Calculations on rhombohedral ordered Ta0.8Nb0.2C (R-3m) with LDA (VWN) yield a calculated energy band gap of 0.00 eV.
With GLLB-SC, we obtain for PbSbAsO6 (P312) (-1% biaxial strain in the (0001) plane) a calculated energy band gap of 3.58 eV.
With B3PW91, we obtain for CsBaI3 (Pm-3m) (on the lattice of CsPbI3) a calculated energy band gap of 4.94 eV.
Calculations on hexagonal LiRuN (P6_3mc) (+2.4% biaxial strain in the (0001) plane, other dimensions held) with DFT (PBEsol) yield a calculated energy band gap of 0.35 eV.